DFT results

formula & symmetry & system & functional & result \\
\hline
MoAl5 & R-3c & - & r2SCAN-L & N(E) within ~0.4 eV of E$_{F}$ 0.273 states/eV per atom \\
TaHf7N4 & P3m1 & - & DFT (PBEsol) & V/N 14.9 Å^3/atom \\
HfClI$_{3}$ & P6$_{3}$mc, #186 & - & HSE06+D3 & theoretical density 4.008 g/cm³; average nearest-neighbor distance 2.508 angstrom; Hf-site bond distance averaged over the first neighbor shell 2.286 angstrom \\
Sc$_{6}$Bi$_{2}$SbTe$_{3}$ & C2/m, #12 & - & DFT (r2SCAN) & V/N 26.1 Å^3/atom \\
GaBN$_{2}$ & P3m1, #156 & - & DFT (PBEsol) & elastic stiffness coefficient c$_{13}$ 108.3 GPa; elastic stiffness coefficient c$_{33}$ 688.4 GPa; elastic stiffness coefficient c$_{44}$ 127.3 GPa; VRH Poisson's ratio 0.263; calculated Vickers hardness (empirical relation) 20.90 GPa; isotropic aggregate V$_{P}$ 9.038 km s⁻¹ \\
TiVMo$_{2}$N$_{2}$ & Amm2, #38 & - & DFT (PBEsol) & min. optical phonon freq. at Γ (imag. as negative) -73.25 cm⁻¹ \\
NiAgF$_{4}$ & C2/m, #12 & cell parameters taken from PdAgF$_{4}$ & DFT (PBEsol) & theoretical energy gap 0.00 eV \\
CaLaPd$_{2}$As$_{2}$ & P$\bar{3}$m1, #164 & (0001) in-plane biaxial strain of -2.25% & SevenNet-l3i5 (machine-learned potential) & V/N 21.8 Å^3/atom \\